First-principles data

Q: What does DFT-r2SCAN give for an O atom (bonded to 2 In, 1 Ga and 1 Zn; 3.07 Å from the defect) at an O vacancy holding two H (charge +2; as one H on metal and a hydroxyl; the missing O was bonded to 1 In, 1 Ga and 1 Zn; nearest metals Zn at 1.9 Å, Ga at 2.0 Å, In at 2.5 Å, Ga at 2.7 Å and Ga at 3.1 Å) in InGaZnO4 in the amorphous state (remark: not checked against measurements; a learned potential made the glass; without the cell's charged background, about 0.2 eV higher per unit of positive charge; with the core hole its sign may differ)?
A: The initial-state O 1s binding-energy shift (relative to its element's mean in the defect-free film) is 0.18 eV and the initial-state O 1s binding-energy shift (relative to the same atom without the defect) is 0.07 eV.

Task: estimate the DFT-r2SCAN result for an O atom (bonded to 3 In and 1 Ga; to 2 In and 1 Ga without the defect; 3.74 Å from the defect) at interstitial H (charge -1; as a hydroxyl; nearest metals In at 2.6 Å, In at 2.6 Å, In at 2.8 Å, Zn at 3.1 Å and In at 3.2 Å) in amorphous phase of In-Ga-Zn-O with 2:2:1 cation stoichiometry (remark: not checked against measurements; a learned potential made the glass; metals trap two of the electrons, and in HSE06 such forms are almost never as stable as charge +1; includes a lasting rearrangement of the glass; without the cell's charged background, about 0.2 eV higher per unit of positive charge; with the core hole its sign may differ).
Answer: initial-state O 1s binding-energy shift (relative to its element's mean in the defect-free film) -0.14 eV and initial-state O 1s binding-energy shift (relative to the same atom without the defect) 0.23 eV